DFT results

Compound	Symmetry	Method	Remark	Elastic stiffness coefficient c44 [GPa]	VRH Poisson's ratio	Longitudinal wave speed cL in a polycrystal [km/s]	Shear sound speed (polycrystalline) [km/s]	Debye temperature ΘD from the average sound velocity [K]	experiment
tetragonal Hf2Ir2Co2InZn	#115	PET-OMat-S (machine-learned potential)	-	72.22	0.321	4.296	2.204	292.5	-
tetragonal CdHgSe2 (cadmium mercury selenide)	#115	PET-OMat-S (machine-learned potential)	-	21.71	0.345	3.109	1.514	162.3	-
tetragonal ScNbBi intermetallic	#139	PET-OMAD-S (machine-learned potential)	-	36.60	0.308	4.107	2.163	258.5	-
tetragonal VMnAl2 intermetallic	#123	PET-OMat-S (machine-learned potential)	-	121.0	0.267	7.109	4.007	553.1	-
tetragonal AgNaIn2Te4 (silver sodium indium telluride)	#82	PET-OMat-S+D3(BJ) (machine-learned potential)	-	6.26	0.428	2.735	0.969	99.81	-
rhombohedral Na2Cd2PSb	#160	PBEsol	-	23.35	0.292	3.773	2.045	234.5	-
LiYbAu2P2	P-3m1	PET-OMat-S (machine-learned potential)	-	5.77	0.368	2.890	1.322	168.1	-
tetragonal MgCu2SnTe4 (magnesium copper tin telluride)	#121	WC	-	22.85	0.348	3.737	1.804	194.9	-
tetragonal CdPb4Se5 (cadmium lead selenide)	#139	PET-OMat-S (machine-learned potential)	-	12.04	0.277	3.033	1.685	182.1	-
CdZn3O4	P-4m2	MACE-MPA-0 (machine-learned potential)	-	46.31	0.371	5.239	2.371	334.7	-
Cd5SnS5Se	P3m1	MACE-MPA-0 (machine-learned potential)	-	29.30	0.323	4.161	2.127	253.5	-
trigonal RbNaPb2P2 (rubidium sodium lead phosphide)	#156	PET-OMat-S (machine-learned potential)	-	8.77	0.270	2.632	1.478	155.5	-
cubic CoCuAs (cobalt copper arsenide)	#216	r2SCAN	-	45.47	0.402	4.930	1.999	281.2	-
trigonal IrRu intermetallic	#164	SevenNet-l3i5 (machine-learned potential)	-	93.48	0.367	5.232	2.399	332.2	-
hexagonal CaIn2Bi2 intermetallic	#194	MACE-MPA-0 (machine-learned potential)	-	15.31	0.306	2.742	1.451	147.0	-
hexagonal RuCo5Cu2 intermetallic	#187	MACE-MPA-0 (machine-learned potential)	-	65.82	0.319	5.679	2.927	430.2	-
Sn4SSe2Te	P4/mmm	PBEsol	-	14.19	0.280	3.864	2.137	236.5	-
tetragonal MnRu2PdCo2 intermetallic	#99	SevenNet-l3i5 (machine-learned potential)	not the ground state	120.6	0.230	4.921	2.914	414.5	-
CeYNi2Bi2	P-4m2	PET-OMat-S (machine-learned potential)	-	34.62	0.262	3.869	2.199	254.4	-
tetragonal MgPt2Al intermetallic	#123	PET-OMAD-S (machine-learned potential)	-	77.39	0.311	4.348	2.278	308.6	-
trigonal Ru3Pt2Ni intermetallic	#156	SevenNet-l3i5 (machine-learned potential)	-	59.50	0.382	4.955	2.162	299.9	-
rhombohedral ZnB2GeO6	#148	MACE-MPA-0 (machine-learned potential)	-	46.98	0.288	7.555	4.120	655.2	-
tetragonal Mn2InAl intermetallic	#123	MACE-MPA-0 (machine-learned potential)	-	86.09	0.288	5.152	2.809	376.1	-
wurtzite mercury telluride	-	WC	-	11.20	0.354	2.750	1.307	134.2	HgTe (F-43m): Poisson's ratio = 0.35 (290 K, Hill average from single-crystal stiffnesses), longitudinal speed of sound = 2.76 km/s (298 K); HgTe (zincblende, F-43m): Debye temperature = 143 K (T → 0 limit, from elastic constants, ultrasonic pulse superposition)